Computed values

1. substrate-free Hf₀.₅Zr₀.₅O₂ film with a thickness of 8 cation layers, cut parallel to the (101) plane of the polar Pca21 crystal, c-axis polarization, alternating hafnium and zirconium planes, uptake of 1 NH₂⁻ per 37 Å² on the positive face and as many H⁺ on the negative face: r2SCAN+rVV10 (remark: not checked against measurements; the bare film is only metastable; sensitive to the arrangement of H) ionisation energy change ΔIE from the bare film (bulk band-edge reference, two-face average) -0.35 eV